First-principles data

slab model of the orthorhombic Pca21 HfO2 (101) surface (free-standing, 8 cation layers), c as polar axis, F⁻ bound to the positive polar surface and F on O sites of the negative one, areal density 2 per 36 Å² each by PBEsol on r2SCAN+rVV10 geometries (remark: not checked against measurements; it may have no barrier to the lower form; only metastable) -> electron potential energy in vacuum outside the positive polar surface minus that outside the negative one 0.36 eV